Computed values

According to PET-OMat-S (machine-learned potential), ordered In0.75Ga0.25P [No. 160] has a heat of formation of -0.26 eV per atom.

According to SCAN, Pb2ZrSnO6 [No. 160] (remark: doubtful: it includes the strain energy of another functional's geometry) has a heat of formation of -2.23 eV per atom.